First-principles data

At the PBEsol on HSE06 geometries level, Zr on Al's site in wurtzite AlN [P63mc] (charge 0, spin 1/2, about Cs symmetry, nucleus: Al with 4 N at 1.85 to 1.90 Å, 3.2 Å from the atom with the most spin, mean of 2 alike) (remark: the sign means little, as η is near 1) shows a quadrupole coupling eQVzz/h of ²⁷Al of 2.18 MHz.
At the r²SCAN on HSE06 geometries level, the Si_Al–Mg_Al center in alpha-Al2O3 [R-3c, no. 167] (charge +1, spin 1/2, about C1 symmetry, nucleus: Al with 6 O at 1.83 to 2.05 Å, 2.05 Å from the atom with the most spin) shows a quadrupole coupling eQVzz/h of ²⁷Al of 2.96 MHz and a net spin on the atom (in its Voronoi cell) of -0.005 electrons.